| compound | case | theory | remark | E<sub>a</sub> (from the adsorbed state) [eV] | overall reaction barrier, taken as the greatest climb from any state to a later one on the energy profile including desorption [eV] |
|---|---|---|---|---|---|
| low-cristobalite SiO<sub>2</sub>(101) carrying 4.9 single silanol (≡Si–OH) sites per nm² | etch step (*O)SiCl3 + HCl(g) + H2O(g) → *OH + H2O(g) + SiCl4(g) (HCl breaking the last Si-O back bond, with H2O as the proton's relay; once the site has reacted with 2 HCl), 1.63 nm² cell | HSE06-D3(BJ)//r2SCAN+rVV10 with a ωB97M-V cluster correction | r2SCAN+rVV10 missed its lab check on barriers; a higher saddle may lie on the way; a proton is already shared or passed in the adsorbed state; other bonds change too; the saddle covers only a later part of the step; the saddle covers only part of the step | 1.99 | 1.99 |